Calculated properties

formula, space group, system, theory, result
Si, Fd-3m, "ordered alloy with C on 1 of 16 Si sites, neutral Si15C cell of symmetry F-43m", RPBE, average cell edge a reduced to the host unit cell 5.367 Å
GaN, P63mc, "ordered alloy with Sc on 1 of 4 Ga sites, wurtzite structure, neutral Ga3ScN4 cell of symmetry P3m1, Sc fills whole (0001) planes", DFT (PBEsol), average cell edge a reduced to the host unit cell 3.255 Å; average lattice parameter c referred to the host unit cell 5.271 Å
AlN, "P6_3mc, hexagonal", "ordered substitutional alloy with Ga occupying 1/2 of the Al sites, wurtzite structure, neutral AlGaN2 cell of symmetry P3m1, Ga fills whole (0001) planes", r2SCAN meta-GGA, average cell edge a reduced to the host unit cell 3.144 Å; average lattice parameter c referred to the host unit cell 5.097 Å; misfit volume per Ga solute atom with respect to the pure host 2.1 Å3